A C atom (bonded to 2 H and 2 C; the lower in binding energy of 2 such) of intact adsorbed BuSH on dried non-crystalline SiO2 with strained, surface-exposed Si and free OH at an areal density of 1.4 nm⁻² (adsorbed at a surface density of 0.69 × 10¹⁴ per cm²) was studied in r²SCAN ΔSCF on r²SCAN+rVV10 geometries (remark: its lab check passed, but had no case like this; one small patch, and a learned potential made the glass; the surface is metastable, as it has a lower form), where its BE(C 1s) relative to E_vac of the surface prior to adsorption (single-line experimental calibration) equals 290.74 eV.